Calculated properties

Crystal & Symmetry & System & Method & Result \\
\hline
Ca$_{2}$Rh$_{2}$Sb (100) & No. 15 & 19.2 Å thin film & PBEsol & work function 3.38 eV \\
BaAu$_{2}$InSn & No. 129 & - & PBEsol & density of states within about 0.2 eV of the Fermi level 0.570 states/eV per atom \\